Calculations on a (100)-oriented film of F2HTl (~9 Å thick, indexed on the ordered crystal's axes, outermost F replaced by Cl) with r²SCAN yield an ionization potential of 7.35 eV.